- InGaZnO₄ (amorphous, low density, 4.75 g/cm³), In atom (with a share of the trapped electrons; neighbours O at 2.12 and 2.19 Å; nearest metal In at 3.39 Å; 3.6 Å from the defect) at interstitial H (charge -1; as a hydroxyl; nearest metals Zn at 2.5 Å, In at 2.7 Å, In at 2.7 Å, Ga at 2.9 Å and Ga at 3.6 Å): r2SCAN (remark: a learned potential made the glass; it may ionize in a larger cell; metals trap two of the electrons, and in HSE06 such forms are almost never as stable as charge +1) increase in s-electron count within the atomic sphere relative to the same atom without the defect 0.34